{"formula": "Ti2Si3C5", "sg": "R3m, rhombohedral", "case": "lattice parameters set to Sn2Si3C5 values", "xc": "LDA", "density of states N(E) averaged over approximately E_F ± 0.2 eV [states/eV per atom]": 0.403}
{"formula": "Co3Pt2Pd", "sg": "P4/mmm, tetragonal", "case": "-0.8% uniaxial strain parallel to [110]", "xc": "PBEsol", "cell parameter a [Å]": 2.644, "cell length c [Å]": 11.00, "D_calc [g/cc]": 14.54, "average nearest-neighbor distance [Å]": 2.608, "shortest Co–X distance (X in the first shell) [Å]": 2.606, "longest center-to-vertex distance in the Co coordination polyhedron [Å]": 2.644}
{"formula": "ordered Sc0.5Al0.5N", "sg": "P4/mmm, tetragonal", "case": "under biaxial strain of -0.8% in the (100) plane", "xc": "PBEsol", "elastic strain energy [meV/atom]": 2.177, "average in-plane stress (tensile positive) [GPa]": -4.436}
{"formula": "HfZr3O8", "sg": "Pmm2", "case": "-1% biaxial strain in the (100) plane", "xc": "PBEsol", "cell parameter a [Å]": 3.607, "b lattice parameter [Å]": 7.084, "cell length c [Å]": 5.112, "D_calc [g/cc]": 7.375, "average nearest-neighbor distance [Å]": 2.070, "shortest Zr–X distance (X in the first shell) [Å]": 2.066}